crystal	space group	theory	net magnetic moment μ [μB/atom]
monoclinic Hf1 Rb2 Te6 U2	C2/m	r2SCAN+rVV10	0.5
monoclinic Ca3 Cu3 O16 P4	P21/c	r2SCAN+U	0.0